First-principles data

optB88-vdW//rev-vdW-DF2 gives the reaction SiF3I* → SiF3* + I* on Si-terminated NbSi2(10-12) (remark: not checked against measurements) a ΔE_rxn (species adsorbed separately) of -1.28 eV.
rev-vdW-DF2 gives the surface reaction RhCl3(ads) + B(ads) → RhCl2(ads) + BCl(ads) on Rh(111) (remark: this method puts whole depositions too far uphill) a ΔE_rxn (species adsorbed separately) of -0.56 eV.
RPBE//rev-vdW-DF2 gives dissociation of adsorbed Ru(CH2C(CH)CH2)(CO)3 into adsorbed Ru(CO)3 and adsorbed CH2C(CH)CH2 on Ru(10-15) (remark: this method puts whole depositions too far uphill) a ΔE_rxn (species adsorbed separately) of -0.42 eV.
rev-vdW-DF2//r2SCAN+rVV10 gives the reaction [C2H3O2]* + MoCl5 → Cl* + [C2H3O2]MoCl4 at a full inhibitor layer of acetic acid (bound by AcOH + OH* → C2H3O2* + H2O; 0.7 per nm²) on methylated amorphous SiO2 with 2.8 Si-CH3/nm² and 1.4 OH/nm² (model of SiOCH) (1.45 nm² supercell) (remark: not checked against measurements; one patch of a glass that a learned potential made; the slab may have a lower form) a reaction energy to the adsorbed products, relative to the separated reactants of -0.13 eV and an overall energy change of reaction from isolated reactants to isolated products of -0.13 eV.
ωB97M-V//r2SCAN+rVV10 predicts that the reaction N-SiH2Cl* + N2H4 → N-SiH2(NHNH2)* + HCl (co-reactant's ligand exchange; following N-H* + SiH2Cl2 → N-SiH2Cl* + HCl; the grafted Si is bonded to one NH of the surface) on NH2/NH-terminated β-Si3N4(0001) (6.0 NH2 nm⁻², 6.0 NH nm⁻²) (1.50 nm² surface cell) (remark: not checked against measurements; other bonds change too) has a reaction energy after desorption of the gaseous product, relative to the separated reactants of 0.46 eV, a reaction energy excluding product desorption (separated reactants to adsorbed products) of -0.49 eV and an energy cost of desorbing the gaseous product from the surface of 0.95 eV.
HSE06-D3(BJ)//r2SCAN+rVV10 predicts that the etch step (*Ge)2(*SiF)GeF + F2(g) → (*Ge)2GeF2 + *SiF2 (F2 breaking the Ge-Si dimer bond) on Si0.5Ge0.5(100)-(2×1), with one F on each dimer atom (1.22 nm² surface cell) (remark: not checked against measurements; one random arrangement of the alloy) has a reaction energy ΔEr from the isolated reactants to the product of -7.49 eV.
rev-vdW-DF2//r2SCAN+rVV10 gives the reaction Mo(CO)6 → Mo(CO)5* + CO* at a full inhibitor layer of thiophene (bound by thiophene → C4H4S*; 2.7 per nm²) on bare (110) face of tungsten (1.48 nm² supercell) (remark: not checked against measurements; other bonds change too) a reaction energy to the adsorbed products, relative to the separated reactants of -2.62 eV.
rev-vdW-DF2//r2SCAN+rVV10 predicts that the etch step *MoOCl2 + *Cl → MoOCl3(g) (the Mo is an adatom, and takes Cl from the terrace) on Mo(110) with a terrace Cl density of 5.4 per nm² (1.12 nm² surface cell) (remark: not checked against measurements; the open-shell product is less sure) has a ΔE to the separated products of 4.68 eV and an E_des (from the most stable adsorbed form found) of 4.73 eV.
optB88-vdW//r2SCAN+rVV10 gives the reaction [C2H5O]* + Mo(PhEt)2 → [C2H5O]Mo(PhEt)* + PhEt (Mo(PhEt)2 = bis(ethylbenzene)molybdenum) at a full inhibitor layer of ethanol (bound by EtOH → C2H5O* + ½ H2; 6.7 per nm²), less one molecule per cell, on bare TiN(100) surface (1.78 nm² supercell) (remark: not checked against measurements; the separated products may be too high) an overall energy change of reaction from isolated reactants to isolated products of 1.40 eV.
optB88-vdW//rev-vdW-DF2 gives the decomposition of chemisorbed or physisorbed CH3NCH2CHN(CH2)CH3 to surface-bound CH3N(CH2)CHCHNCH3 and H on Co/Si-terminated CoSi(100) (remark: not checked against measurements) a ΔE_rxn (species adsorbed separately) of 0.01 eV.
RPBE//rev-vdW-DF2 gives bond scission in adsorbed NH2N yielding NH2* + N* on the Hf/N termination of HfN(100) (remark: not checked against measurements; the program warned about an electronic state) a ΔE_rxn (species adsorbed separately) of -1.06 eV.
RPBE//rev-vdW-DF2 predicts that the reaction Sc(acac)* + H* → Sc* + Hacac* on Al/Sc-terminated Al3Sc(111) (Hacac: acetylacetone (enol), acac: acetylacetonate) (remark: this method puts whole depositions too far uphill) has a ΔE_rxn (species adsorbed separately) of 3.14 eV.
r2SCAN on r2SCAN+rVV10 geometries predicts that the reaction Si-H + HF → Si-F + H2 of one molecule with one Si-H bond in Si44N62H26 supercell representing amorphous SiN:H with 20 at% H (arithmetic mean across 3 typical bonds) (remark: the same calculation in r2SCAN+rVV10 missed its lab check on reaction energies; the glass is a bond-switching model) has an E(reacted glass) + E(gas-phase by-product) − E(pristine glass) − E(gas-phase reactant) of -1.45 eV.
ωB97M-V//r2SCAN+rVV10 with a CCSD(T) cluster correction gives the reaction Cl* + H* → HCl(g) (recombinative desorption) at the two atoms of one dimer (Si-Cl and Si-H) on otherwise H-covered Si0.75Ge0.25(001)-2×1 (2.41 nm² cell) (remark: not checked against measurements; one random arrangement of the alloy) an E_rxn to fully separated products of 3.01 eV, an energy of reaction to the adsorbed products (desorption not included) of 2.83 eV and an energy cost of desorbing the gaseous product from the surface of 0.18 eV.
r2SCAN+rVV10 predicts that the reaction Hacac → acac* + H* (by O-H scission; Hacac = acetylacetone (enol)) on clean C54-TiSi2(001) (1.57 nm² supercell) (remark: not checked against measurements; other bonds change too; the slab has a lower form) has an annealed-surface reaction energy, separated reactants to adsorbed products of -3.01 eV.
r2SCAN+rVV10//rev-vdW-DF2 gives the reaction Ir(Cp)* → Ir* + (Cp)* on Ir(111) (remark: this method puts whole depositions too far uphill) a ΔE_rxn (species adsorbed separately) of 0.58 eV.